* YPd5Sn [P4/mmm], Sc substituting for Y, 25% Sc: WC DOS near E_F (about ±0.4 eV) 0.224 states/eV per atom
* Cu2La5Pd [Fmmm, orthorhombic]: DFT-PBEsol DOS near E_F (about ±0.4 eV) 1.253 states/eV per atom